First-principles data

According to MACE-MPA-0 (machine-learned potential), BaMnGa2Ge (barium manganese gallium germanide) (P4/mmm, tetragonal) (+2.4% equibiaxial strain in (100)) has a cell volume per atom of 23.4 Å^3/atom.
According to PBEsol, Al4InN3As2 (R3m, rhombohedral) (lattice fixed to that of InGa4N3As2) has a lowest ω_opt(Γ) (< 0 if imaginary) of 46.59 cm⁻¹.